DFT results

Crystal & Case & Functional & Remark & Equilibrium defect charge at E$_F$ − E$_V$ = 0, referenced to the 4H-SiC valence band [e] & q(E$_F$ = E$_C$), 4H-SiC [e] \\
\hline
a C dangling bond (backed by three Si) near the interface of SiO2 on the polar faces of 4H-SiC & 1.0 Å into the 4H-SiC from interface 2, the C face, (000-1), of 4H-SiC against SiO2 & HISS & one site in one model; shallow levels aren't counted & 0.00 & -1 \\